Relaxed structures from a DFT study of the reaction Si2Cl6* → 2 SiCl3* on Si-terminated CoSi2(111) precovered with 1.8 PF3 per nm²

They can include metastable forms and reference structures, such as a clean host or a free molecule. Learned potentials proposed many of the starting structures, and made any amorphous part.

A slab (Co36F6P2Si72), relaxed in rev-vdW-DF2 with the first 54 atoms held:
116
Lattice="11.3475 0 0 -5.6737 9.8272 0 0 0 30" pbc="T T F"
Si 0 2.184 6
Si 3.783 2.184 6
Si 7.565 2.184 6
Si -1.891 5.46 6
Si 1.891 5.46 6
Si 5.674 5.46 6
Si -3.782 8.735 6
Si 0 8.735 6
Si 3.783 8.735 6
Co 1.891 1.092 6.772
Co 5.674 1.092 6.772
Co 9.456 1.092 6.772
Co 0 4.368 6.772
Co 3.783 4.368 6.772
Co 7.565 4.368 6.772
Co -1.891 7.643 6.772
Co 1.891 7.643 6.772
Co 5.674 7.643 6.772
Si 0 0 7.544
Si 3.783 0 7.544
Si 7.565 0 7.544
Si -1.891 3.276 7.544
Si 1.891 3.276 7.544
Si 5.674 3.276 7.544
Si -3.783 6.552 7.544
Si 0 6.552 7.544
Si 3.783 6.552 7.544
Si 1.891 1.092 9.088
Si 5.674 1.092 9.088
Si 9.456 1.092 9.088
Si 0 4.368 9.088
Si 3.783 4.368 9.088
Si 7.565 4.368 9.088
Si -1.891 7.643 9.088
Si 1.891 7.643 9.088
Si 5.674 7.643 9.088
Co 0 0 9.861
Co 3.783 0 9.861
Co 7.565 0 9.861
Co -1.891 3.276 9.861
Co 1.891 3.276 9.861
Co 5.674 3.276 9.861
Co -3.783 6.552 9.861
Co 0 6.552 9.861
Co 3.783 6.552 9.861
Si 0 2.184 10.633
Si 3.783 2.184 10.633
Si 7.565 2.184 10.633
Si -1.891 5.46 10.633
Si 1.891 5.46 10.633
Si 5.674 5.46 10.633
Si -3.782 8.735 10.633
Si 0 8.735 10.633
Si 3.783 8.735 10.633
Si 0.011 0.015 12.186
Si -1.88 3.27 12.174
Si 1.905 3.268 12.174
Si 5.687 3.293 12.187
Si -3.752 6.534 12.186
Si 0.011 6.544 12.174
Si 3.775 6.534 12.186
Si -1.9 9.807 12.187
Si 1.923 9.809 12.188
Co 3.795 2.176 12.916
Co 7.577 2.177 12.917
Co 0.012 8.728 12.917
Co 0.012 2.208 12.962
Co -1.856 5.439 12.961
Co 1.876 5.437 12.962
Co 5.685 5.486 12.962
Co -3.8 8.712 12.962
Co 3.82 8.713 12.962
Si 1.899 1.089 13.694
Si 5.681 1.087 13.681
Si 9.464 1.09 13.694
Si 3.789 4.362 13.694
Si 7.574 4.363 13.695
Si -1.883 7.638 13.695
Si 1.897 7.638 13.694
Si 0.005 4.365 13.762
Si 5.679 7.64 13.789
Si 3.805 2.171 15.205
Si 7.54 2.171 15.206
Si -0.001 8.763 15.206
Si -0.002 2.244 15.265
Si -1.842 5.431 15.263
Si 1.838 5.431 15.265
Si 5.672 5.482 15.275
Si -3.803 8.726 15.276
Si 3.801 8.725 15.274
Co 1.887 1.094 15.991
Co 5.671 1.093 15.999
Co 9.454 1.093 15.991
Co 3.778 4.369 15.99
Co 7.562 4.369 15.992
Co -1.894 7.645 15.992
Co 1.889 7.645 15.991
Co -0.004 4.37 16.392
Co 5.67 7.645 16.394
Si -0.003 0.108 16.645
Si -3.697 6.502 16.647
Si 3.687 6.5 16.645
Si 3.785 0.008 16.672
Si 7.552 0.007 16.674
Si 1.988 3.22 16.668
Si 9.35 3.219 16.668
Si 5.668 3.269 16.672
Si -0.004 6.671 16.668
P -0.007 4.372 18.46
P 5.662 7.648 18.464
F -0.006 3.004 19.256
F -1.19 5.055 19.257
F 1.178 5.055 19.256
F 5.662 6.279 19.257
F -4.502 8.332 19.259
F 4.475 8.331 19.255
